{"compound": "CaCeEuYBi₂Au₂O₁₂", "space_group": "No. 1", "method": "r2SCAN", "shear modulus [GPa]": 38.2, "Young's modulus [GPa]": 102}